Computed values

Calculations on Ca₄N₂ClI [No. 187] ([11-20] axis strained by -3%, remaining dimensions unchanged) with r2SCAN yield a lowest optical phonon frequency at Γ (imaginary shown as negative) of 66.39 cm^-1.
With GFN1-xTB (tight binding), we obtain for Pb₃CdTe₄ [No. 47] (under biaxial strain of -2% in the (001) plane) a lowest optical phonon frequency at Γ (imaginary shown as negative) of 15.78 cm^-1.
With PBEsol, we obtain for SrFeCoSi₂ [No. 119] (under biaxial strain of +1.5% in the (001) plane) a lowest optical phonon frequency at Γ (imaginary shown as negative) of 154.8 cm^-1.
Calculations on Pd4Au4Ge [I4/mmm] with HSE12s yield a lowest optical phonon frequency at Γ (imaginary shown as negative) of 59.05 cm^-1.
Calculations on OsSb₄ [No. 20] with r2SCAN yield a lowest optical phonon frequency at Γ (imaginary shown as negative) of 68.34 cm^-1.
Calculations on BaEu₄Y [No. 123] with HSE06 (remark: doubtful: it relaxed to a cell whose proportions differ from the given one's by over 8%) yield a lowest optical phonon frequency at Γ (imaginary shown as negative) of 29.34 cm^-1.
With PBEsol, we obtain for Cd₂SeTe [No. 122] a lowest optical phonon frequency at Γ (imaginary shown as negative) of 37.01 cm^-1, an orientation-averaged phonon thermal conductivity at room temperature of 4.765 W m⁻¹ K⁻¹, a lattice thermal conductivity perpendicular to the c axis at room temperature of 4.686 W m⁻¹ K⁻¹, a c-axis lattice thermal conductivity at room temperature of 4.923 W m⁻¹ K⁻¹ and an orientation-averaged phonon thermal conductivity at room temperature for isotopically pure material of 4.812 W m⁻¹ K⁻¹.
Calculations on BaZnCd [No. 12] with PBEsol yield a lowest optical phonon frequency at Γ (imaginary shown as negative) of 49.09 cm^-1, an electron-phonon mass enhancement parameter λ of 0.421 and an electron mean free path at room temperature of 5.652 nm.
With HSE06, we obtain for CaScCu2Pb2 [P-3m1] (+0.5% biaxial strain in the (0001) plane) a lowest optical phonon frequency at Γ (imaginary shown as negative) of 54.31 cm^-1.
Calculations on CsAgC₂ [No. 123] with PBEsol yield a lowest optical phonon frequency at Γ (imaginary shown as negative) of 28.99 cm^-1.
Calculations on SrMgAl [P4/nmm] with HSE06 yield a lowest optical phonon frequency at Γ (imaginary shown as negative) of 87.53 cm^-1.
Calculations on ScSn₃C₃N [No. 6] with PBEsol yield a lowest optical phonon frequency at Γ (imaginary shown as negative) of 91.42 cm^-1, an average electronic part of the relative permittivity of 9.116 and a directionally averaged long-wavelength refractive index of 3.019.